First-principles data

Compound & Symmetry & Theory & Remark & Mixing energy relative to GaAl$_{4}$N$_{5}$ and GaSc$_{4}$N$_{5}$ in the I$\bar{4}$ structure [meV/atom] \\
\hline
monoclinic GaSc$_{2}$Al$_{2}$N$_{5}$ & C2 & LDA & doubtful: it includes the strain energy of another functional's geometry & 43.42 \\